{"formula": "tetragonal Ti3Pt3Ge2Si", "sg": "I-4m2", "xc": "r²SCAN", "lowest Γ-point phonon frequency excluding acoustic modes (imaginary reported as negative) [cm^-1]": 93.47}
{"formula": "Ca4SbTe2Cl", "sg": "I4/mmm", "xc": "r²SCAN", "harmonic mean of the directional hole effective masses [mₑ]": 0.605}